DFT results

Crystal & Symmetry & System & Theory & Remark & Result \\
\hline
wurtzite GaN with La on 16.7% of the cation sites & - & (0001) film at -2% biaxial strain, one quasi-random Ga40La8N48 cell, uniform polarization reversal through the layered hexagonal structure & r²SCAN+rVV10 & - & V‡ per cation site 26.97 Å^3; c/a at the transition state 1.820; theoretical band gap (at the transition state) 1.23 eV \\
polar orthorhombic (Pca21) ZrO2 with La on 3.12% of the cation sites, Y on 3.12% of the cation sites and compensating vacancies on 1.56% of the O sites & - & stress-free, one quasi-random Zr30LaYO63 cell, uniform polarization reversal with the polar and spacer layers swapping roles & DFT-r2SCAN & the same calculation in r2SCAN+rVV10 missed its lab check; real films switch at far lower fields & intrinsic coercive field from the maximum slope of the switching path, forward 7.6 MV/cm; intrinsic Ec from the steepest slope of the path (backward) 6.8 MV/cm \\
lutetium tetraboride & P4/mbm, tetragonal & r2SCAN structure & LAK & - & average carrier speed at the Fermi level 7.69 ×10⁵ m/s \\
N(CH3)3 adsorbed on Al-terminated RuAl(100) & - & - & detailed balance with unit sticking on rev-vdW-DF2 & this method missed its lab check on binding energies & desorption rate constant at 200 °C, log10(k/s⁻¹) 7.2; desorption rate constant at 300 °C, log10(k/s⁻¹) 8.8; desorption rate constant at 400 °C, log10(k/s⁻¹) 9.9 \\